When a Zn atom (bonded to 4 O; 3.75 Å from the defect) at an O vacancy (charge 0; the missing O was bonded to 2 Ga and 2 Zn; nearest metals Ga at 1.5 Å, Zn at 1.6 Å, Zn at 2.3 Å, Ga at 2.7 Å and Ga at 3.5 Å) in amorphous phase of In-Ga-Zn-O with 1:3:6 cation stoichiometry is calculated with HSE06 on r2SCAN geometries (remark: such values missed their lab check; a learned potential made the glass; the sign means little, as η is near 1), the quadrupole coupling C_Q of ⁶⁷Zn is 20.8 MHz.
When a Zn atom (bonded to 5 O; 3.99 Å from the defect) at an O vacancy (charge +2; the missing O was bonded to 3 Zn; nearest metals Zn at 2.1 Å, Zn at 2.2 Å, Zn at 2.8 Å, Zn at 2.8 Å and Zn at 3.2 Å) in amorphous oxide of In and Zn in the atomic ratio 1:2 is calculated with LAK on r2SCAN geometries (remark: such values missed their lab check; a learned potential made the glass), the quadrupole coupling C_Q of ⁶⁷Zn is 12.8 MHz.
We ran HSE06 on r2SCAN geometries on a Zn atom (neighbours O at 1.92, 1.96 and 2.31 Å; H at 1.62 Å; nearest metal Zn at 2.92 Å; 1.62 Å from the defect) at an O vacancy holding one H (charge -1; as H on metal; the missing O was bonded to 4 Zn; nearest metals Zn at 1.8 Å, Zn at 1.8 Å, Zn at 2.0 Å, Zn at 2.2 Å and Ga at 3.1 Å) in amorphous Ga-Zn oxide (Ga:Zn = 1:2) (remark: such values missed their lab check; a learned potential made the glass; it may ionize in a larger cell; metals trap two of the electrons, and in HSE06 such forms are almost never as stable as charge +1) and found that its quadrupole coupling C_Q of ⁶⁷Zn is 37.0 MHz and its field-gradient asymmetry η is 0.66.
We ran r²SCAN on a Zn atom (bonded to 4 O; 3.80 Å from the defect) at an O vacancy holding two H (charge 0; as two H on metals; the missing O was bonded to 4 Zn; nearest metals Zn at 1.7 Å, Zn at 2.0 Å, Zn at 2.1 Å, Zn at 2.6 Å and In at 3.1 Å) in amorphous oxide of In and Zn in the atomic ratio 1:5 (remark: such values missed their lab check; a learned potential made the glass) and found that its quadrupole coupling C_Q of ⁶⁷Zn is 32.3 MHz and its field-gradient asymmetry η is 0.52.